optB86b-vdW run on trigonal SrSiV2O8 (P-3, #147) (remark: doubtful) finished: CBM effective mass = 3.54 m₀
DFT-r2SCAN run on Ga6P3AsSb2 (P3m1), neutral Sb vacancy (site 2 of 2), 36-atom cell, from the pure elements (remark: doubtful) finished: defect formation enthalpy ΔHf = 2.21 eV
PET-OMat-S (machine-learned potential) run on orthorhombic TiPtGe2 (Pmc2_1, #26) finished: volume per atom = 17.1 Å3/atom
DFT-r2SCAN run on tetragonal PtNi3CuAl3 (P4mm, #99), Ag incorporated on the Pt sublattice, 1 in every 4 substituted finished: N(E) within ~0.4 eV of EF = 0.400 states/eV per atom
MACE-MPA-0 (machine-learned potential) run on LiW15 (R-3m), close pair finished: binding energy Eb of the defect pair (negative for attraction) = -0.084 eV
r2SCAN+D3(BJ) run on ZrSeTe (Cm), sheet, 1 layer finished: cleavage energy Ecl = 0.34 J/m2
DFT-HSE06 run on tetragonal Y2ScGaN (P4/mmm, #123), neutral Ga on the Sc site, cell size N_atoms = 30 finished: N(E) within ~0.4 eV of EF = 0.351 states/eV per atom
DFT-PBEsol run on orthorhombic Co8Fe5RuNi2 (Fmm2, #42) finished: N(E) within ~0.4 eV of EF = 1.291 states/eV per atom, near-EF spin polarization = -18.54 %, largest atomic spin magnetic moment = 2.643 μB
BEEF-vdW run on tetragonal Zr4Ag (I4/m, #87) finished: N(E) within ~0.2 eV of EF = 1.070 states/eV per atom
MACE-MPA-0 (machine-learned potential) run on rhombohedral Rb2AuCl (R-3m, #166), neutral Li interstitial, 28-atom supercell, elemental reference states finished: defect formation enthalpy ΔHf = 0.22 eV
r2SCAN-L run on SrIr2Si2 (I4/mmm), neutral Ir-on-Si antisite, 45-atom cell finished: N(E) within ~0.4 eV of EF = 0.359 states/eV per atom
DFT-PBEsol run on tetragonal Zr3Ge2 (P4/mbm, #127) finished: N(E) within ~0.4 eV of EF = 0.699 states/eV per atom
PET-OMat-S (machine-learned potential) run on monoclinic La2ScZrAs4 (P2/m, #10), neutral La on the Sc site, 32-atom supercell, elemental reference states finished: defect formation enthalpy ΔHf = 0.05 eV
DFT-r2SCAN run on Nb5Al3, (101)-oriented slab, roughly 11 Å in thickness, outermost Nb sites occupied by Hf finished: calculated E_gap = 0.00 eV
PET-MAD-S 1.6 (machine-learned potential) run on tetragonal CsRbBr2F2 (I4mm, #107) finished: lowest ω_opt(Γ) (< 0 if imaginary) = 38.44 cm-1
DFT-r2SCAN run on CoPdNi3 (Imm2) finished: N(E) within ~0.4 eV of EF = 1.031 states/eV per atom, near-EF spin polarization = -73.38 %, largest atomic spin magnetic moment = 2.029 μB
DFT-HSE06 run on trigonal InSiTe3 (P-31m, #162), Bi incorporated on the In sublattice, 1 in every 6 substituted finished: calculated largest energy gap near the Fermi level = 1.002 eV, calculated gap between the highest occupied and lowest unoccupied levels = 1.002 eV
WC run on trigonal TiCo2P2 (P-3m1, #164) finished: N(E) within ~0.4 eV of EF = 0.746 states/eV per atom
OFR2 run on monoclinic ScMo5 (C2/m, #12) finished: N(E) within ~0.2 eV of EF = 0.694 states/eV per atom
DFT-HSE06 run on monoclinic MnFe2Pt8 (001) surface (C2/m, #12), 11.8 Å slab finished: total magnetic moment per atom = 1.26 μB per atom
DFT-r2SCAN run on trigonal HfSTe (P-3m1, #164), I incorporated on the Te sublattice, 1 in every 8 substituted (remark: doubtful: it includes the strain energy of another functional's geometry) finished: ΔE_sub = -0.09 eV
DFT-r2SCAN run on rhombohedral Cd4ZnSeTe4 (11-20) surface (R3m, #160), 6.7 Å slab finished: E_surf = 0.29 J/m2
OFR2 run on cubic Ag3Hg (Pm-3m, #221) finished: N(E) within ~0.4 eV of EF = 0.279 states/eV per atom
DFT-r2SCAN run on AgInSn (F-43m), (110) surface, 4.7 Å film finished: work function = 4.30 eV